Calculated properties

| compound | space group | case | method | work function [eV] |
|---|---|---|---|---|
| MgHfAs2 | R-3m | (10-10) surface, 6.6 Å film | PBEsol | 4.8 |